Simulation summary

Crystal  Theory  Wavenumber of the C–O stretching vibration of CO adsorbed atop [cm⁻¹]
Rh/Ru(0001) at −0.5% strain, 180 °C  RPBE harmonic vibrations  2022
Rh3Ni/Ru(0001) system at a strain of −1.7% and a temperature of 230 °C  RPBE harmonic vibrations  2025
Rh3Au on Ir-covered Pt(111) with an applied strain of −1% at 150 °C  RPBE harmonic vibrations  2025
Ni3Ru on Ni(111) at 0 °C  RPBE harmonic vibrations  2007